First-principles data

compound, space group, system, method, remark, result
orthorhombic Sn₃TiO₈, C222, -, r²SCAN, -, calculated density 5.586 g/cc; average distance from each atom to its closest neighbor 2.004 Å; unit-cell edge length a 5.561 Å; cell parameter along the b axis 10.22 Å; c-axis lattice parameter 5.565 Å; average nearest-neighbor distance around Ti (CN = 6) 1.980 Å
monoclinic AlB₂N₃, Cm, -1% [100] uniaxial strain, vdW-DF-cx, -, V/N 8.6 Å³/atom
tetragonal ZnSr₂Ba, I4/mmm, -, BEEF-vdW, -, E_f -0.13 eV atom⁻¹
Sc2HfAu2, P-3m1, -, PBEsol, -, E_f -0.43 eV atom⁻¹
KScS2, P-3m1, -, PET-OMat-S+D3(BJ) (machine-learned potential), -, E_f -1.89 eV atom⁻¹
rhombohedral Al₅N₂P₃, R3m, "-2.4% [112̄0] uniaxial strain, lateral dimensions fixed", HISS, -, computed minimum vertical band gap 0.965 eV; total energy per atom referenced to zero strain 6.105 meV/atom; applied uniaxial stress (σ > 0 for tension) -5.270 GPa
rhombohedral K₃CsH₄S₄, R3m, -, SevenNet-0 (machine-learned potential), -, Voigt–Reuss–Hill shear modulus 3.58 GPa; E_Hill 9.54 GPa; elastic tensor component C11 18.12 GPa; elastic tensor component C12 12.95 GPa; elastic tensor component C13 6.47 GPa; elastic tensor component C33 8.67 GPa
hexagonal Ga₃RuSc₃Ge₂, P6̄2m, -, r²SCAN, -, calculated density 6.276 g/cc; average distance from each atom to its closest neighbor 2.645 Å; unit-cell edge length a 6.660 Å; c-axis lattice parameter 4.066 Å; average of the 9 shortest interatomic distances from the Ru site 2.639 Å
K2Tl2SeS3, Fmm2, -, LDA, -, hole effective mass m_h* harmonically averaged over directions 0.882 m_0; mixing energy relative to KTlSe₂ and KTlS₂ in the I4/mcm structure 4.464 meV/atom
MgCo5, P-62m, -, PET-OMat-S (machine-learned potential), without LO-TO splitting, maximum zone-center phonon frequency (no LO-TO splitting) 355 cm^-1
monoclinic Zn₂Ge₂P₃Sb, C2, in the unit cell of Zn₂Ge₂P₃As, HSE06, -, computed electronic band gap 1.47 eV
tetragonal ruthenium monosilicide, P4/nmm, in the unit cell of PtSi, PBEsol, -, N(E) within ~0.2 eV of E_F 0.967 states/eV per atom; ⟨v_F⟩ 2.506 10⁵ m/s; near-E_F spin polarization -3.09 %; maximum local spin moment 0.239 μB